DFT results

r2SCAN gives cubic CrPSe (No. 198) a magnetisation of 0.65 T.
r2SCAN gives cubic MgMoFe4 (No. 216) a magnetisation of 1.15 T and a spin polarisation at Fermi level of 31 %.
r2SCAN+U+rVV10 predicts that Mn(SO4)(OH)·2H2O (P21/c) has a magnetisation of 0.37 T.
r2SCAN predicts that FePd2Au (R3m) has a magnetisation of 0.73 T and a spin polarisation at Fermi level of -54 %.
r2SCAN+rVV10 gives monoclinic La6PtAs2S3 (No. 12) a magnetisation of 0.016 T and a spin polarisation at Fermi level of 7 %.
r2SCAN predicts that monoclinic K2UPuN4 (No. 10) has a magnetisation of 0.34 T.
r2SCAN+U gives rhombohedral Na2TlCeI6 (No. 146) a magnetisation of 0.027 T.
r2SCAN gives Y4AuN3 (P63/mmc) a magnetisation of 0.098 T and a spin polarisation at Fermi level of 4 %.
r2SCAN+rVV10 gives trigonal CsInNpCl6 (No. 149) a magnetisation of 0.10 T.
r2SCAN predicts that Ba2YbTaO6 (Fm-3m) has a magnetisation of 0.079 T.
r2SCAN predicts that orthorhombic Sc5Ir6Sn (No. 71) has a magnetisation of 0.051 T and a spin polarisation at Fermi level of 61 %.
r2SCAN gives orthorhombic Y2Ni9Al (No. 65) a magnetisation of 0.13 T and a spin polarisation at Fermi level of -43 %.
r2SCAN predicts that rhombohedral Rb10Au4S (No. 166) has a magnetisation of 0.043 T and a spin polarisation at Fermi level of -45 %.
r2SCAN gives rhombohedral YMoFe (No. 166) a magnetisation of 0.24 T and a spin polarisation at Fermi level of 0.0 %.
r2SCAN predicts that orthorhombic Fe2NiRuP2 (No. 26) has a magnetisation of 0.59 T and a spin polarisation at Fermi level of -23 %.
r2SCAN+U+rVV10 predicts that triclinic Tl2InTiBr6 (No. 2) has a magnetisation of 0.036 T.
r2SCAN predicts that Ce5Th3N8 (R-3m) has a magnetisation of 0.18 T and a spin polarisation at Fermi level of 52 %.
r2SCAN+rVV10 gives NaCa2PuBr8 (P2/m) a magnetisation of 0.15 T.
r2SCAN gives cubic Ti3Sn (No. 223) a magnetisation of 0.56 T and a spin polarisation at Fermi level of -2 %.
r2SCAN predicts that TaMn3Rh4 (P4/mmm) has a magnetisation of 1.41 T and a spin polarisation at Fermi level of 54 %.
r2SCAN+U predicts that orthorhombic RbCaTiF6 (No. 74) has a magnetisation of 0.081 T.
r2SCAN+rVV10 gives monoclinic CH4EuNaO7P2 (No. 14) a magnetisation of 0.42 T.
r2SCAN+U gives monoclinic LaTi6O12 (No. 8) a magnetisation of 0.16 T.
r2SCAN+rVV10 predicts that monoclinic K2CrPu2Se6 (No. 12) has a magnetisation of 0.43 T and a spin polarisation at Fermi level of 100 %.